Q: What does RPBE give for Cu substituting for Al at the coincidence interface of Al3Sc(111) with Ti-terminated TiN(111) (one solute atom per 0.87 nm², with TiN strained -3.4% and -3.4% to fit a 1:4 surface-cell match at 0° rotation) (remark: not checked against measurements; an idealized interface, with no sites tried inside the TiN)?
A: The energy of the solute at its most stable segregation site minus that on a substitutional site in bulk Al3Sc is 0.21 eV.

Task: estimate the r2SCAN meta-GGA result for Cl substituting for Sc at the coincidence interface of Al3Sc(111) with Ta-terminated WC-type TaN(0001) (solute on an Sc site 0.5 Å from the interface, one per 0.87 nm², 1:4 cell match, 0° rotation, TaN strain -1.6% and -1.6%) (remark: not checked against measurements; an idealized interface, with no sites tried inside the TaN).
Answer: E_seg relative to a substitutional site in bulk Al3Sc (negative if bound) -1.18 eV

Q: What does r2SCAN+rVV10 give for Si substituting for Sc at the coincidence interface of Al3Sc(111) with two sheets of graphene (substituting on the most open Sc site, one solute atom per 0.87 nm², matched at 3:16 surface cells, rotated by 30°, graphene strained by 1.8% and 1.8%) (remark: not checked against measurements; an idealized interface, with no sites tried inside the graphene; the solute relaxes over 1 Å off that site)?
A: The E_seg relative to a substitutional site in bulk Al3Sc (negative if bound) is -1.26 eV.

Task: estimate the r2SCAN meta-GGA result for Al3Sc (L12, Cu3Au structure type), Σ5 (310)[001] symmetric tilt GB, Cl on Sc site (on the Sc site under the strongest compression, 1 solute/1.06 nm²) (remark: not checked against measurements).
Answer: E_seg relative to a substitutional site in bulk Al3Sc (negative if bound) -0.23 eV

Task: estimate the r2SCAN meta-GGA result for S substitution for Al at the coincidence-lattice interface between Al3Sc(111) and O-terminated α-quartz SiO2(0001) (solute on an Al site 1.0 Å from the interface, one per 0.87 nm², 3:4 cell match, 30° rotation, SiO2 strain 1.7% and 1.7%) (remark: not checked against measurements; an idealized interface, with no sites tried inside the SiO2; the partner has distorted; a lower structure may exist).
Answer: E_seg relative to a substitutional site in bulk Al3Sc (negative if bound) -2.11 eV

Task: estimate the r2SCAN meta-GGA result for P replacing Al at the coincidence interface between Al3Sc(111) and Ru(0001) (substituting on the most open Al site, one solute atom per 0.87 nm², matched at 3:13 surface cells, rotated by 16.1°, Ru strained by 2.7% and 2.7%) (remark: not checked against measurements; an idealized interface, with no sites tried inside the Ru).
Answer: E_seg relative to a substitutional site in bulk Al3Sc (negative if bound) -0.39 eV

Q: What does DFT (PBEsol) give for S substituting for Sc at the coincidence interface of Al3Sc(111) with Si-terminated 3C-SiC(111) (one solute atom per 1.16 nm², matched at 4:13 surface cells, rotated by 13.9°, SiC strained by 4.1% and 4.1%) (remark: not checked against measurements; an idealized interface, with no sites tried inside the SiC)?
A: The energy of the solute at its most stable segregation site minus that on a substitutional site in bulk Al3Sc is -2.25 eV.

Task: estimate the DFT (PBEsol) result for Cl replacing Al at the coincidence interface between Al3Sc(111) and Ti(0001) (one solute atom per 0.87 nm², with Ti strained -1.6% and -1.6% to fit a 1:4 surface-cell match at 0° rotation) (remark: not checked against measurements; an idealized interface, with no sites tried inside the Ti).
Answer: energy of the solute at its most stable segregation site minus that on a substitutional site in bulk Al3Sc -1.17 eV

Task: estimate the RPBE result for Cl substituting for Al at the metastable form of the coincidence interface of Al3Sc(111) with N-terminated wurtzite AlN(000-1) (one solute atom per 1.16 nm², with AlN strained 3.2% and 3.2% to fit a 4:13 surface-cell match at 13.9° rotation) (remark: not checked against measurements; an idealized interface, with no sites tried inside the AlN; the clean interface may be only metastable; the solute relaxes over 1 Å off that site).
Answer: energy of the solute at its most stable segregation site minus that on a substitutional site in bulk Al3Sc -2.08 eV